Simulation summary

PBE0@PBE gives a sheet of GeSb2Se2Te2 (remark: doubtful) a valence band maximum below the vacuum level of 5.4 eV. PBE+SOC gives a sheet of WMoSe4 (-0.5% biaxial strain in its plane) a valence band maximum below the vacuum level of 5.0 eV. DFT-PBEsol gives a sheet of PtZrSSe3 (-1.5% biaxial strain in its plane) (remark: doubtful) a valence band maximum below the vacuum level of 5.2 eV. HSE06@PBE predicts that a 2D form of WMo₂S₆ (+2.4% biaxial strain in its plane) has a valence band maximum below the vacuum level of 5.9 eV. DFT-PBE predicts that a 2D form of W₂MoS₆ (+2.4% uniaxial strain in its plane, at right angles to a shortest lattice vector) has a valence band maximum below the vacuum level of 5.8 eV. DFT-PBEsol gives a 2D form of SnGeO₄ (+0.8% uniaxial strain along a shortest lattice vector) a valence band maximum below the vacuum level of 8.4 eV. PBE0@PBE predicts that a 2D form of GePH₆F (remark: doubtful) has a valence band maximum below the vacuum level of 8.6 eV. DFT (LDA) gives a 2D form of BiScSeTe₂ a valence band maximum below the vacuum level of 5.6 eV. DFT-HSE06 gives a 2D form of ZrS₂ (-1.5% uniaxial strain along a shortest lattice vector) a valence band maximum below the vacuum level of 6.8 eV. DFT (LDA) predicts that a 2D form of WS₂ has a valence band maximum below the vacuum level of 5.9 eV. PBE+D3(BJ) predicts that a 2D form of Sb₂Te₃ (+0.5% biaxial strain in its plane) has a valence band maximum below the vacuum level of 4.9 eV. PBE+D3(BJ) predicts that a 2D form of BeSiCSe (remark: doubtful) has a valence band maximum below the vacuum level of 4.7 eV.